Simulation summary

Formula; Case; Method; Remark; Thermochemical threshold energy at 0 K [eV]
reaction Al(NCO)₃(g) + e⁻ → Al(NCO)₂(g) + NCO⁺(g) + 2e⁻; -; r2SCAN-D4//ωB97X-D3(BJ); not checked against measurements; 16.84
gas-phase dissociative ionization e⁻ + Ge(OH)(OtBu) → Ge(OtBu)⁺ + OH + 2 e⁻; -; ωB97M-V//ωB97X-D3(BJ); not checked against measurements; 10.61
electron-attachment-induced fragmentation of vapor-phase CHClI₂ into CHClI⁻ and neutral I; -; PBE0-D3(BJ)//ωB97X-D3(BJ); not checked against measurements; 0.32
dissociative ionization of gaseous PbO₂ into PbO + O⁺ + 2 e⁻ by electron impact; -; r2SCAN-D4//ωB97X-D3(BJ); not checked against measurements; 15.58
gas-phase dissociative ionization e⁻ + MoOCl(OiPr) → MoOCl + OiPr⁺ (rearranged) + 2 e⁻; -; B2GP-PLYP-D3(BJ)//ωB97X-D3(BJ); not checked against measurements; 9.95
gas-phase dissociative ionization e⁻ + IrCp(CO)(py) → Ir(CO)(py)⁺ + Cp + 2 e⁻; py: pyridine; r2SCAN-D4//ωB97X-D3(BJ); not checked against measurements; 10.22
gas-phase dissociative ionization e⁻ + ZnEt2(NMe3) → ZnEt(NMe3) + C2H5⁺ + 2 e⁻; -; r2SCAN-D4//ωB97X-D3(BJ); not checked against measurements; 10.91
gas-phase dissociative ionization e⁻ + TiF3(NMe2) → TiF3⁺ + NMe2 + 2 e⁻; -; B2GP-PLYP-D3(BJ)//ωB97X-D3(BJ); not checked against measurements; 12.66